First-principles data

Within DFT-PBE, Sr2CoWS6 (Fm-3m) is found to have a net magnetization of 0.13 μ_B/atom.

CoRu (R-3m) (using the CoFe cell parameters) was studied in SCAN, where its net magnetization equals 0.60 μ_B/atom.